{"compound": "pair of neutral Si and Ar atoms in vacuum", "system": "lowest-energy electronic solution found, classical scattering integral over the repulsive part of the pair potential, energy as ECM", "method": "scalar-relativistic MP2", "remark": "not checked against measurements", "σm at 100 eV [Å²]": 3.36, "σm at 300 eV [Å²]": 1.77, "σm at 1000 eV [Å²]": 0.766, "σm at 3000 eV [Å²]": 0.323}
{"compound": "an isolated pair of neutral Rh and La atoms", "system": "lowest electronic state found, classical scattering by the repulsive part of the potential, by centre-of-mass energy", "method": "scalar-relativistic CCSD(T)", "remark": "not checked against measurements; less sure, as one determinant describes the pair poorly", "σm at 100 eV [Å²]": 4.98, "σm at 300 eV [Å²]": 3.42, "σm at 1000 eV [Å²]": 2.00}
{"compound": "an isolated pair of neutral Cl and Lu atoms", "system": "lowest electronic state found, classical scattering by the repulsive part of the potential, by centre-of-mass energy", "method": "scalar-relativistic PBE0", "remark": "not checked against measurements", "σm at 100 eV [Å²]": 4.14, "σm at 300 eV [Å²]": 2.52, "σm at 1000 eV [Å²]": 1.33, "σm at 3000 eV [Å²]": 0.687}
{"compound": "pair of neutral Sc and La atoms in vacuum", "system": "lowest-energy electronic solution found, classical scattering integral over the repulsive part of the pair potential, energy as ECM", "method": "scalar-relativistic PBE0", "remark": "not checked against measurements", "σm at 100 eV [Å²]": 4.66, "σm at 300 eV [Å²]": 2.85, "σm at 1000 eV [Å²]": 1.46, "σm at 3000 eV [Å²]": 0.752}
{"compound": "pair of neutral H and Hf atoms in vacuum", "system": "lowest-energy electronic solution found, classical scattering integral over the repulsive part of the pair potential, energy as ECM", "method": "scalar-relativistic r2SCAN", "remark": "not checked against measurements", "σm at 100 eV [Å²]": 1.17, "σm at 300 eV [Å²]": 0.569, "σm at 1000 eV [Å²]": 0.222, "σm at 3000 eV [Å²]": 0.0821}
{"compound": "pair of neutral B and Tl atoms in vacuum", "system": "lowest-energy electronic solution found, classical scattering integral over the repulsive part of the pair potential, energy as ECM", "method": "scalar-relativistic r2SCAN", "remark": "not checked against measurements", "σm at 100 eV [Å²]": 2.81, "σm at 300 eV [Å²]": 1.63, "σm at 1000 eV [Å²]": 0.787, "σm at 3000 eV [Å²]": 0.354}
{"compound": "an isolated pair of neutral Al and Re atoms", "system": "lowest electronic state found, classical scattering by the repulsive part of the potential, by centre-of-mass energy", "method": "scalar-relativistic PBE0", "remark": "not checked against measurements", "σm at 100 eV [Å²]": 3.89, "σm at 300 eV [Å²]": 2.36, "σm at 1000 eV [Å²]": 1.22, "σm at 3000 eV [Å²]": 0.615}
{"compound": "pair of neutral Zr and Sb atoms in vacuum", "system": "lowest-energy electronic solution found, classical scattering integral over the repulsive part of the pair potential, energy as ECM", "method": "scalar-relativistic r2SCAN", "remark": "not checked against measurements", "σm at 100 eV [Å²]": 5.49, "σm at 300 eV [Å²]": 3.41, "σm at 1000 eV [Å²]": 1.87, "σm at 3000 eV [Å²]": 1.01}